First-principles data

[r2SCAN+U] hexagonal SrNiO3 (P63/mmc), (10-12) surface, ending in 2 O over SrO: γ_surf = 1.75 J/m²
[r2SCAN meta-GGA] B2 GdCd, (110) face, outermost layer GdCd, subsurface GdCd: WF = 3.49 eV
[HSE06 hybrid DFT] bixbyite In2O3 (Ia-3), pair made of a fluorine atom occupying an oxygen lattice site and a fluorine atom occupying an oxygen lattice site: magnetic moment (q = +2) = 0 μB
[HSE06 hybrid DFT] Mg3WN4 (Pmn2_1), oxygen atom occupying a nitrogen lattice site, on the 2a site, fractional coordinates 0, 0.14, 0.6: ε(0/+) − E_v = 3.74 eV, E_c − ε(0/+) = 1.09 eV, ε(−/0) − E_v = 3.80 eV, E_c − ε(−/0) = 1.03 eV
[r2SCAN+rVV10 with HSE06 band edges] GeSb2Te4 (R3m) (remark: Its two limits cross in one growth, so at every Fermi level some native defect's formation energy is below zero, and by these energies the crystal would disorder or decompose in that growth): p-type limit of E_F − E_V = -0.11 eV, n-type Fermi-level limit below the conduction band edge = 0.67 eV
[r2SCAN meta-GGA] Ti3Pd5 (P4/mmm), (001) face, outermost layer Pd, subsurface Ti: WF = 4.81 eV
[RPA+ on r2SCAN's orbitals] ZnTe, interstitial lanthanum (La_i) diffusion, zinc-blende, q = +3 (remark: The r2SCAN search in the smaller supercell gave a path whose top lies 0.3 eV above this path's highest saddle in that same cell; this method missed its lab check): migration energy E_m for 3D transport = 0.58 eV
[r2SCAN meta-GGA] YTaN2 (Pnma), neutral tantalum vacancy defect, Ta-rich: unrelaxed defect formation energy = 5.31 eV, change in net magnetisation = 0.0 μB